r2SCAN meta-GGA predicts that Cd4SnSiO8 (#10) (remark: doubtful) has a direction-averaged hole mass m_h (harmonic mean) of 5.469 mₑ.
MGGAC predicts that Mg2HfZrN4 (#10) ((001) plane strained biaxially by +1%) has a direction-averaged hole mass m_h (harmonic mean) of 0.507 mₑ.